Simulation summary

When Al2CoTi [P4/mmm] is calculated with MACE-MPA-0 (machine-learned potential), the bulk modulus B is 149 GPa.
We ran DFT-LDA on SnClI [Pnma] and found that its bulk modulus B is 22 GPa.
When UAs [Pm-3m] is calculated with r²SCAN, the bulk modulus B is 102 GPa. Measurements on it find a bulk modulus of 121.6 GPa (8-coordinate, high-pressure phase).
When CdMgS2 [P-4m2] is calculated with PBEsol+D3(BJ), the bulk modulus B is 62 GPa.
When PtFeCaSi2 [I-4m2] is calculated with SevenNet-l3i5 (machine-learned potential), the bulk modulus B is 114 GPa.
When Cu5S4Te [I-4] is calculated with MACE-MPA-0 (machine-learned potential), the bulk modulus B is 71 GPa.
We ran PET-OMat-S (machine-learned potential) on RuTiHf2O8 [C2/m] and found that its bulk modulus B is 213 GPa.
We ran GGA-PBEsol on Ga2CuHf [Cmcm] and found that its bulk modulus B is 132 GPa.
When Al4CoRu2 [R-3m] is calculated with GGA-PBEsol, the bulk modulus B is 167 GPa.
When Na6H4ClF [C2/m] is calculated with GGA-PBEsol, the bulk modulus B is 25 GPa.
We ran SevenNet-0 (machine-learned potential) on PdNiFe2 [P4/mmm] and found that its bulk modulus B is 123 GPa.
We ran r²SCAN on Pd2HfMg [Fm-3m] and found that its bulk modulus B is 139 GPa.
We ran PET-OMat-S (machine-learned potential) on Cu8Al [C2/m] and found that its bulk modulus B is 137 GPa.
We ran MACE-MPA-0 (machine-learned potential) on In2CuSbSe2 [I-4m2] (in the unit cell of CuIn2AsSe2) and found that its bulk modulus B is 65 GPa.
When UCuGa [P-62m] is calculated with GGA-PBEsol, the bulk modulus B is 117 GPa.
We ran PET-MAD-S 1.6 (machine-learned potential) on ZnCdMg2S4 [Cm] and found that its bulk modulus B is 63 GPa.
When Rh2CoFe5 [P4/mmm] is calculated with MACE-MPA-0 (machine-learned potential), the bulk modulus B is 204 GPa.
We ran PET-MAD-S 1.6 (machine-learned potential) on Cu2C2N2SeS [Pm] and found that its bulk modulus B is 49 GPa.
We ran AM05 on SbTlF6 [R-3] and found that its bulk modulus B is 8 GPa.
When YIrInGa4 [P4/mmm] is calculated with SevenNet-l3i5 (machine-learned potential), the bulk modulus B is 95 GPa.
We ran GGA-PBEsol on ScNaSe2 [P6_3/mmc] (in the unit cell of NaScS2) and found that its bulk modulus B is 83 GPa.
We ran MACE-MPA-0 (machine-learned potential) on Fe3MoTa4 [I4/mmm] and found that its bulk modulus B is 223 GPa.
We ran HSE on CaBa3Te4 [P4/mmm] and found that its bulk modulus B is 32 GPa.
We ran r²SCAN on Fe3Si [Fm-3m] and found that its bulk modulus B is 175 GPa.